First-principles data

- Ba2Te2SeS (space group P1), (001) biaxial strain, ε = +1.2%: GW (G0W0 from r²SCAN) calculated smallest direct gap 2.148 eV
- FeAlGe (space group P4/nmm): DFT (LDA) bulk modulus B0 149 GPa
- InGaS2 (space group R3m): MGGAC electron effective mass m* 0.40 m0
- K4SiCN4 (space group C2/m): DFT (r2SCAN) lattice constant a 12.12 Å, b 5.774 Å, unit-cell edge length c 5.752 Å, crystallographic density Dx 2.097 g/cc, avg. NN distance rNN 1.953 Å, conventional unit cell angle β 96.54 degrees